{"compound": "TlBr", "space_group": "P63/mmc", "method": "HSE06", "calculated energy gap [eV]": 2.96, "measured": "TlBr (CsCl type, Pm-3m): band gap = 2.7 eV (approximate)"}